| Formula | Symmetry | Case | Method | Remark | Result |
|---|---|---|---|---|---|
| InGa4ScN6 | Pmm2, No. 25 | - | HSE06 hybrid DFT | - | In–neighbour distance averaged over the 4 closest atoms 2.137 Å |
| HfTiMoSi6 | P2, No. 3 | neutral antisite Si on the Ti sublattice, 36-atom cell, from the pure elements | HSE06 hybrid DFT | doubtful: it includes the strain energy of another functional's geometry | defect formation energy 4.77 eV |
| PbSnTe2 | R3m, No. 160 | neutral antisite Te on the Sn sublattice, 28-atom cell | r2SCAN meta-GGA | - | average outward breathing displacement of the defect's nearest neighbours 0.067 Å; largest displacement of a host atom 0.642 Å |
| Au6AgSn8 | R-3, No. 148 | - | N12 | doubtful: it includes the strain energy of another functional's geometry | formation enthalpy -0.10 eV/atom |
| ordered PbS0.25Se0.75(010) surface | C2/m, No. 12 | 4.3 Å film | HISS | - | computed energy gap 2.38 eV |
| TiPd2Zn | I4/mmm, No. 139 | vanadium incorporated on the Ti sublattice, 1 in 8 | r2SCAN meta-GGA | doubtful: the average over energy may be far from the value at the Fermi level itself, and can even change the other way | density of states within about 0.4 eV of the Fermi energy 0.515 states/eV per atom |
| CsRbTe3 | Cmc2_1, No. 36 | - | PET-OMat-S (machine-learned potential) | - | formation enthalpy -0.75 eV/atom |
| Hf2TaRu | P4/mmm, No. 123 | Sc incorporated on the Hf sublattice, 1 in 16 | DFT (PBEsol) | - | substitution energy 0.33 eV |